Calculated properties

According to rSCAN, nitrogen-site carbon (site 1 of 6) in Ga2AlN3 (P3m1, no. 156) (doped with 16.7% carbon) (remark: doubtful) has a total magnetization of the cell of 0.232 Bohr magnetons and a largest atomic spin magnetic moment of 0.113 Bohr magnetons.

At the DFT-r2SCAN level, a neutral Ta vacancy (site 2 of 3) in ZrTa5C6 (P-3m1) (36-atom cell) shows an average DOS within approximately ±0.4 eV of the Fermi level of 0.249 states/eV per atom.

At the PBE+D3(BJ) level, a 2D sheet of Hf3ZrS8 (P2/m, no. 10) (1 monolayer) shows a formation energy per atom of -1.61 eV/atom.

At the DFT-PBEsol level, LaAgCoGe2 (I-4m2, no. 119) shows a lattice parameter along the a axis of 4.214 angstrom, a c-axis lattice parameter of 10.41 angstrom, a ρ_calc of 8.098 g/cm³, a mean nearest-neighbour (NN) spacing of 2.643 angstrom and a shortest interatomic distance d_min of 2.494 angstrom.

According to PET-OMAD-S (machine-learned potential), the (010) surface of InAl3N4 (Cm) (4.8 Å film) has a surface energy per unit area of 1.99 J m-2.

According to DFT-r2SCAN, the CsLiS (11-20) surface (P63/mmc, no. 194) (d_slab = 4.3 Å) has a valence band maximum below the vacuum level of 3.58 eV.

According to DFT-r2SCAN, hexagonal Na3Bi (P63/mmc, no. 194) has a formation energy per atom of -0.51 eV/atom. When Na3Bi (P63/mmc) is measured, the formation enthalpy is -190.5 kJ/mol.

At the DFT-PBE level, Hf2CN (P4/mmm, no. 123) shows a lattice parameter along the a axis of 3.252 angstrom and a c-axis lattice parameter of 4.593 angstrom.

According to DFT-PBE, Hf substituting for Y in YLuF6 (P2/m) (1 in 4) has a total magnetization of the cell of 1 Bohr magnetons and a largest atomic spin magnetic moment of 0.646 Bohr magnetons.

According to r²SCAN+D3(BJ), 2H-GaP (remark: doubtful: it includes the strain energy of another functional's geometry) has a formation energy per atom of -0.49 eV/atom. Measurements on GaP (sphalerite, F-43m) find a formation enthalpy of -24.4 kcal/mol (298 K, dissociation pressure).

According to DFT-PBEsol, the orthorhombic Ni3Sb (100) surface (d_slab = 4.2 Å) has an electron work function of 4.65 eV.

According to DFT-PBE, the Y2Ni2SiTe (11-20) surface (R3m, no. 160) (d_slab = 4.3 Å) has a valence band maximum below the vacuum level of 2.47 eV.